Calculated properties

compound & space group & functional & remark & ΔE_mix vs. I-4 NaBaAgSnS4 and I-4 NaBaAgSnTe4 [meV per atom] \\
\hline
SnAgBaNaTe3S & P1, #1 & HISS & doubtful: it includes the strain energy of another functional's geometry & 18.66 \\
SnAgBaNaTeS3 & P1, #1 & r2SCAN & doubtful: the cell and its end members may not have kept one structure & 16.86 \\